W3MoTe6Se2 [P-6m2], at 300 K by r2SCAN+rVV10 -> median free path (heat carriers) 130 nm, median speed (heat carriers) 2.3 km/s, median lifetime (heat carriers) 48 ps
Sr-hardystonite (O7Si2Sr2Zn), absolute temperature 600 K by r2SCAN -> median free path (heat carriers) 14 nm, median speed (heat carriers) 3.1 km/s, median lifetime (heat carriers) 4.7 ps
Ba3O9Sb2Sn [P-3m1, no. 164] by r2SCAN -> states at Fermi level with spin-orbit coupling 0.07 per eV per atom
GaMn3Se8V [R3m, no. 160] by r2SCAN -> highest phonon frequency 272 cm-1, mean phonon frequency 150 cm-1, Debye temperature of the mean phonon frequency 287 K, widest phonon gap 0 cm-1, zero point energy 27.9 meV/atom, isochoric specific heat at 298 K 0.336 J/(g K)
ordered Hg0.5Cd0.5S [P3m1, no. 156] by HSE06 + SOC -> undoped carriers of each sign (900 K) 2.1e+16 per cm³
Cu2CdGeS4 [I-42m] by HSE06 + SOC -> undoped Seebeck coefficient (900 K) -520 μV/K
Ho2O6S [C2/c, no. 15], conduction-band electrons by r2SCAN + SOC -> Seebeck coefficient at 300 K (doping 1e+18 per cm³) -517 μV/K, Seebeck coefficient at 300 K (doping 1e+19 per cm³) -321 μV/K, Seebeck coefficient at 300 K (doping 1e+20 per cm³) -143 μV/K, Seebeck coefficient at 300 K (doping 1e+21 per cm³) -36 μV/K
Ba3NaNbO6 [R-3c, no. 167] by r2SCAN -> rms displacement along one axis (O, 0 K) 6.2 pm, rms displacement along one axis (O, 300 K) 9.6 pm, rms displacement along one axis (Na, 0 K) 6.3 pm, rms displacement along one axis (Na, 300 K) 10.7 pm, rms displacement along one axis (Nb, 0 K) 3.3 pm, rms displacement along one axis (Nb, 300 K) 6.6 pm
YGa2 [P6/mmm] by r2SCAN -> mean phonon frequency (Y) 126 cm-1, mean phonon frequency (Ga) 159 cm-1
ordered CaZr0.5Ti0.5O3 [P2_1/c, no. 14], absolute temperature 600 K by r2SCAN -> median free path (heat carriers) 6.9 nm, median speed (heat carriers) 3.6 km/s, median lifetime (heat carriers) 1.6 ps
GePtZr [F-43m, no. 216] by r2SCAN -> powder d 93.4 pm/V, largest d with pump and harmonic polarised alike 128 pm/V, refractive index 3.98, Miller ratio 0.029 pm/V
scheelite-type BaO4W, absolute temperature 600 K by r2SCAN -> frequency below which heat is carried (50%) 43 cm-1, frequency below which heat is carried (90%) 177 cm-1
Ag2CdSnSeS3 [Cm] by r2SCAN+rVV10 -> mean on site force constant (Ag) 50 N/m, mean on site force constant (Cd) 87 N/m, mean on site force constant (Sn) 209 N/m, mean on site force constant (Se) 117 N/m, mean on site force constant (S) 129 N/m
Sb2SnZn [I-42d, no. 122] by r2SCAN + SOC (remark: The undoped crystal's own electrons and holes change the coefficient by 10 μV/K or more up to 10¹⁸ per cm³ at 300 K, up to 10¹⁹ at 600 K and up to 10²⁰ at 900 K, and the second set's often at heavier doping and lower temperature too. Those values, of which some even have their sign reversed, hang on the gap, and on giving electrons and holes the same relaxation time. r2SCAN usually makes a gap too narrow) -> undoped Seebeck coefficient (300 K) -112 μV/K, undoped Seebeck coefficient (600 K) -121 μV/K, undoped Seebeck coefficient (900 K) -108 μV/K
Cr3(PO4)2 [P-1] by r2SCAN+U and HSE06 -> highest polar longitudinal frequency 1208 cm-1
LaO6PdSb [P312, no. 149] by r2SCAN -> rms displacement along one axis at 0 K (La) 0.035 Å, rms displacement along one axis at 0 K (Pd) 0.030 Å, rms displacement along one axis at 0 K (Sb) 0.030 Å, rms displacement along one axis at 0 K (O) 0.056 Å